r2SCAN run on Al3In5As6Sb2 (space group P1) finished: lattice parameter a = 4.295 Å, unit-cell edge length b = 9.597 Å, c-axis lattice parameter = 11.33 Å
LDA run on Co2Ge (dicobalt germanide) (space group P4/nmm) finished: electronic density of states near the Fermi level (within about 0.2 eV) = 1.153 states/eV per atom, electron spin polarization in an energy window around EF = -73.42 %, highest spin moment of any atom = 1.123 μB
r2SCAN run on ZnPdY (space group P31m), Sc_Y, 1 out of 9 finished: substitution energy = 0.24 eV
PBEsol run on ordered Hf2Sb0.75As0.25 (space group Amm2) finished: formation energy from the elements = -0.55 eV/atom
PET-OMAD-S (machine-learned potential) run on Au2CaSi2 (space group I4/mmm), neutral v_Ca, supercell size: 25 atoms, reference: pure elements finished: E_f = 3.33 eV
PBEsol run on NiBa3N2O (space group P4/mmm), neutral v_O, supercell of 28 atoms (remark: doubtful: the moment doesn't fit the electron count, so bands are partly filled on this k-mesh) finished: calculated energy of the lowest unoccupied state relative to the highest occupied state = 0.000 eV
HSE06+D3 run on ZrGeSSe3 (space group Cmc21), 2D sheet, 1 ML finished: calculated direct band gap = 1.785 eV
r2SCAN+rVV10 run on CoMn2Ge (space group F-43m), Ga_Co, 1 out of 8 finished: electronic density of states near the Fermi level (within about 0.4 eV) = 0.786 states/eV per atom, electron spin polarization in an energy window around EF = -50.52 %, M_tot per cell = 66.23 μB, highest spin moment of any atom = 3.694 μB
r2SCAN run on Ga2Ag7Au2(010) slab (space group C2/m), film thickness 4.0 Å finished: average nearest-neighbor distance = 2.605 Å, film thickness (nucleus to nucleus) = 3.161 Å, minimum interatomic distance = 2.513 Å
r2SCAN run on Ir3Y5 (space group P63/mcm), Ca_Y (14-fold site), 1 out of 20 finished: substitution energy = 0.64 eV
r2SCAN+D3(BJ) run on P2S3 (diphosphorus trisulfide) (space group Pmn21) finished: V/N = 24.7 Å^3/atom
HSE06 run on Ga2InP3(100) slab (space group C2), film thickness 17.7 Å finished: E_vac − E_CBM = 3.78 eV